{"compound": "otherwise H-covered Si0.5Ge0.5(001)-2×1", "system": "reaction Cl* + H* → HCl(g) (recombinative desorption) at neighbouring atoms of two dimers in one row (Si-Cl and Si-H), 2.46 nm² cell", "method": "r²SCAN+rVV10", "remark": "this method missed its lab check on barriers; one random arrangement of the alloy", "activation energy barrier (Ea) [eV]": 3.02, "backward barrier from the adsorbed products [eV]": 0.09, "ΔE‡_overall, largest rise from any state to a subsequent one, desorption step included [eV]": 3.19}
{"compound": "defect complex V_O + 2 H near the heterointerface of an amorphous Al₂O₃ film on amorphous InGaZnO₄", "system": "depth in a-Al₂O₃ = 0.6 Å, relative to interface 1", "method": "r2SCAN", "remark": "one site in one model; a lower structure may be missing; the passivant doesn't stay bonded at the defect; not checked against measurements", "binding energy (positive if bound) relative to 2 separate atoms of interstitial H 5.2 Å into the amorphous Al₂O₃, Fermi level at the VBM of amorphous InGaZnO₄ [eV]": -0.33, "dissociation energy into 2 separate interstitial H atoms 5.2 Å into amorphous Al₂O₃ (positive if bound), Fermi level at midgap in amorphous InGaZnO₄ [eV]": -0.33, "interstitial-H binding energy (positive if bound) relative to 2 separate H_i 5.2 Å into amorphous Al₂O₃, Fermi energy at the a-InGaZnO₄ CBM [eV]": -0.33}
{"compound": "polar orthorhombic (Pca21) ZrO₂ with Gd on 6.25% of the cation sites and compensating vacancies on 1.56% of the O sites", "system": "ε = +3% (biaxial), (001) film, Zr₃₀Gd₂O₆₃ SQS supercell, uniform P reversal, oxygen moving across the cation planes via a Pbcm structure", "method": "r2SCAN", "remark": "the same calculation in r2SCAN+rVV10 missed its lab check; real films switch at far lower fields", "theoretical intrinsic coercivity from the steepest slope of the polarization-reversal path, forward [MV/cm]": 16.1, "backward intrinsic coercive field (maximum-slope estimate from the switching path) [MV/cm]": 15.2}
{"compound": "4H-SiC", "space_group": "P63mc", "system": "Zn on Si's site, 4H polytype, charge 0, spin 1, on the hexagonal site of Si, about Cs symmetry, nucleus: Si with 4 C at 1.87 to 1.90 Å, 3.71 Å from the atom with the most spin, mean of 2 alike", "method": "PBEsol on HSE06 geometries", "remark": "rough, as it's sensitive to the k-mesh; the isotropic part lacks core polarization", "isotropic hyperfine interaction with the ²⁹Si nucleus [MHz]": 7.02, "axial component b of the ²⁹Si hyperfine tensor (A∥ = a + 2b) [MHz]": -1.05}
{"compound": "wurtzite ZnO", "space_group": "P63mc", "system": "interstitial As", "method": "r2SCAN", "closest arsenic–oxygen distance, charge state +3 [angstrom]": 1.80, "closest arsenic–oxygen distance, charge state +1 [angstrom]": 1.88, "closest arsenic–oxygen distance, charge state 0 [angstrom]": 1.79}
{"compound": "fluorinated (1̄11)-oriented slab of monoclinic ZrO₂ with 18.0 × 10¹⁴ fluorine atoms per cm²", "system": "reaction Zr* + 4 F* + 2 NH3(g) → Zr vacancy + ZrF4(NH3)2(g) at a top Zr atom (originally bonded to already come out onto the surface, 6.4 Å from its site, and has 6 F), on a reconstructed surface, cell area 1.33 nm²", "method": "HSE06-D3(BJ)//r²SCAN+rVV10", "remark": "not checked against measurements; the surface has many rebuilt forms, and lower ones may exist; the surface is metastable, as it has a lower form", "overall reaction energy, normalized per atom removed [eV]": 0.67}
{"compound": "aqueous conversion of [Ce(C2HO4)(H2O)7]²⁺ (capped square antiprismatic, doublet, ligand bound by 2 carboxyl O, protonated at carboxyl O) to [Ce(C2HO4)(H2O)8]²⁺ (tricapped trigonal prismatic, doublet, ligand bound by 1 carboxyl O, protonated at carboxyl O)", "system": "balanced by liquid water; ligand, in any protonation state: oxalate", "method": "PBE0-D3(BJ)/SMD//B3LYP-D4 with no outer waters", "remark": "not checked against measurements", "standard Gibbs energy change at 25 °C [kJ mol⁻¹]": 10.0}
{"compound": "Si-O scission by HF(aq) + H₃O⁺(aq) in Si(OH)₃-OAl(OH)₂(H₂O) (Al silicate cluster)", "system": "microsolvated by 3 additional H2O, c(preassociated etchant) = 1 mol/L, associative path", "method": "ωB97M-V/SMD//B3LYP-D4", "remark": "this method missed its lab check; includes the metal's uptake of water; the metal may hold too few waters; forms with a further bridge, which can be much lower, were left out", "relative Gibbs energy of the post-reaction complex (25 °C, separated reactants as zero) [kJ mol⁻¹]": -34.5}
{"compound": "amorphous TiO₂ film surface with an areal OH density of 4.1/nm²", "system": "reaction O-H* + HfCp2Cl2 → O-Hf(C5H5)Cl2* + CpH (with further changes of bonds; HfCp2Cl2 = dichlorobis(cyclopentadienyl)hafnium), slab cell with a surface area of 1.46 nm²", "method": "rev-vdW-DF2//r²SCAN+rVV10", "remark": "not checked against measurements; one patch of a glass that a learned potential made", "reaction energy from the separated reactants to the adsorbed products [eV]": -0.81}
{"compound": "InP", "system": "Cl on the P site, 1E20 defects/cc, defect charge +2, free-carrier scattering off", "method": "r²SCAN + T-matrix and Boltzmann transport", "remark": "this method missed its lab check on dopants that give free carriers; the defect's scattering is probably a little low", "κph at T = 200 K [W m-1 K-1]": 28.2, "κph at T = 400 K [W m-1 K-1]": 16.2, "κph at T = 600 K [W m-1 K-1]": 11.5}
{"compound": "amorphous In-Ga-Zn-O (In:Ga:Zn = 1:2:1)", "system": "O atom (bonded to 1 In and 2 Ga; 3.93 Å from the defect) at an O vacancy holding one H (charge +1; as H on metal; the missing O was bonded to 1 Ga and 3 Zn; nearest metals Zn at 1.7 Å, Zn at 1.9 Å, Zn at 2.1 Å, Ga at 2.7 Å and In at 3.5 Å)", "method": "r2SCAN", "remark": "not checked against measurements; a learned potential made the glass; without the cell's charged background, about 0.2 eV higher per unit of positive charge; with the core hole its sign may differ", "initial-state O 1s core-level shift (CLS) from the mean O binding energy in the defect-free film [eV]": 0.06, "O 1s binding energy shift in the initial-state approximation, relative to the same atom without the defect [eV]": 0.26}
{"compound": "CsCl-type RuAl(110) roughened by a two-layer-high mound of about one monolayer of its own atoms", "system": "101 Å² surface cell", "method": "r2SCAN", "remark": "not checked against measurements", "k∥-conserving fraction of electron reflection": 0.33, "interband reflection fraction for electrons": 0.45}
{"compound": "CF₃ adsorbate on the (0001) surface of α-quartz SiO₂ with a geminal silanol coverage of 9.7 per nm²", "system": "associative (non-dissociative) adsorption at 0.70 nm⁻²", "method": "ωB97M-V//r²SCAN+rVV10", "remark": "the same calculation in r2SCAN+rVV10 missed its lab check", "adsorption energy E_ads (negative = exothermic) [eV]": -0.21}
{"compound": "a free-standing (011) film of 12 cation layers cut from polar orthorhombic (Pca21) HfO2", "system": "polar axis c, with 3 H2O taken up on each face and 1 × (H⁺ taken off on the positive face and H⁺ added on the negative face) per 37 Å² cell", "method": "one-shot HSE06 on r²SCAN+rVV10 orbitals and geometries", "remark": "not checked against measurements; some molecules are loosely bound and turn easily; sensitive to the arrangement of H", "ionization potential change ΔI compared with the bare slab (bulk valence band top to vacuum level, both faces averaged) [eV]": -0.13}
{"compound": "Hf2Cd", "space_group": "I4/mmm", "system": "r2SCAN structure", "method": "HSE06", "ρ₀λ product along a (constant mean free path approximation) [×10⁻¹⁶ Ω m²]": 19.1, "(ρ₀λ)_c, constant mean free path [×10⁻¹⁶ Ω m²]": 24.9, "resistivity scaling figure of merit ρλ (constant-λ approximation, from orientation-averaged σ) [×10⁻¹⁶ Ω m²]": 20.7}
{"compound": "MgO", "space_group": "Fm-3m", "system": "Ge on Mg's site, neutral, 1e20 defects/cm³", "method": "r²SCAN + T-matrix and Boltzmann transport", "remark": "this method missed its lab check", "⟨τph-def⁻¹⟩ at 2 THz (IFC perturbation only) [ns⁻¹]": 0.12, "⟨τph-def⁻¹⟩ at 3 THz (IFC perturbation only) [ns⁻¹]": 0.74, "⟨τph-def⁻¹⟩ at 4 THz (IFC perturbation only) [ns⁻¹]": 3.2, "⟨τph-def⁻¹⟩ at 6 THz (IFC perturbation only) [ns⁻¹]": 82, "⟨τph-def⁻¹⟩ at 8 THz (IFC perturbation only) [ns⁻¹]": 100, "⟨τph-def⁻¹⟩ at 12 THz (IFC perturbation only) [ns⁻¹]": 130}